Task: estimate the ωB97M-V/SMD//B3LYP-D4 result for the solution-phase reaction H2O + Si(OH)(SiH3)2(OSiH3) → Si(OH)2(SiH3)(OSiH3) + SiH4 (solvent: water) (non-ionized species at 1 mol·L⁻¹ in pure water, solvent not modeled explicitly) (remark: checked against only a few measurements).
Answer: reaction free energy at 25 °C -128.5 kJ mol⁻¹ and electronic energy difference ΔEel (products minus reactants) -113.0 kJ mol⁻¹

Q: What does PBE0-D3(BJ)/SMD//B3LYP-D4 give for the aqueous reaction H2O + H16GeSi9 (SMILES [SiH2]1[SiH]2[SiH2][SiH]3[SiH2][SiH]1[SiH2][GeH]([SiH2]2)[SiH2]3) → H18GeOSi9 (SMILES [OH][GeH]1[SiH2][SiH]2[SiH2][SiH]([SiH3])[SiH2][SiH]([SiH2]2)[SiH2]1) (non-ionized species at 1 mol·L⁻¹ in pure water, solvent not modeled explicitly) (remark: checked against only a few measurements)?
A: The reaction free energy at 25 °C is 53.4 kJ mol⁻¹.

Task: estimate the DLPNO-CCSD(T)/CBS//B3LYP-D4 plus ωB97M-V/SMD solvation result for the reaction of SiF2(NH2)(N(SiH3)2) with HF in water to yield SiF3(NH2) and SiH3(NHSiH3) (non-ionized species at 1 mol·L⁻¹ in pure water, solvent not modeled explicitly) (remark: checked against only a few measurements; the continuum hydrates HF too weakly).
Answer: reaction free energy at 25 °C -68.0 kJ mol⁻¹

Q: What does PBE0-D3(BJ)/SMD//B3LYP-D4 give for the aqueous reaction CH3COOH + Si(CH3)3(OSiH3) → Si(CH3)3(OC(O)(CH3)) + SiH3(OH) (undissociated molecules at 1 mol/L in pure water, no explicit solvent) (remark: checked against only a few measurements)?
A: The reaction free energy at 25 °C is 20.6 kJ mol⁻¹.

Q: What does DLPNO-CCSD(T)/CBS//B3LYP-D4 plus ωB97M-V/SMD solvation give for the solution-phase reaction H2O + SiF2(OH)(OSiF3) → SiF3(OH) + SiF2(OH)2 (solvent: water) (non-ionized species at 1 mol·L⁻¹ in pure water, solvent not modeled explicitly) (remark: checked against only a few measurements)?
A: The reaction free energy at 25 °C is -7.4 kJ mol⁻¹.

Task: estimate the ωB97M-V/SMD//B3LYP-D4 result for the aqueous reaction HF + [Si(OH)3(OAl(OH)3)]⁻ → Si(OH)4 + [AlF(OH)3]⁻ (undissociated molecules at 1 mol/L in pure water, no explicit solvent) (remark: checked against only a few measurements; the continuum hydrates HF too weakly; continuum solvation is poor at so high a charge).
Answer: reaction free energy at 25 °C -41.4 kJ mol⁻¹ and electronic energy difference ΔEel (products minus reactants) -28.7 kJ mol⁻¹

Q: What does r2SCAN-D4/SMD//B3LYP-D4 give for the aqueous reaction Si(CH3)3(OSi(CH3)3) + H2O → Si(OH)(CH3)3 + Si(OH)(CH3)3 (non-ionized species at 1 mol·L⁻¹ in pure water, solvent not modeled explicitly) (remark: checked against only a few measurements)?
A: The reaction free energy at 25 °C is 4.2 kJ mol⁻¹.

Q: What does ωB97M-V/C-PCM//B3LYP-D4 give for the aqueous reaction H2O2 + GeH4 → H2O + GeH3(OH) (undissociated molecules at 1 mol/L in pure water, no explicit solvent) (remark: checked against only a few measurements)?
A: The reaction free energy at 25 °C is -348.2 kJ mol⁻¹.